Simulation summary

| Compound | Symmetry | Case | Functional | Result |
|---|---|---|---|---|
| monoclinic CsLiCd3O4 | Cm | V_Cd× defect (site 3 of 3), 27-atom host supercell | AM05 | net magnetic moment of the simulation cell (spin only) 2 μB; maximum atom-resolved spin moment 0.257 μB |
| triclinic HfTiSnS6 | P1 | - | DFT (LDA) | calculated energy band gap 0.31 eV |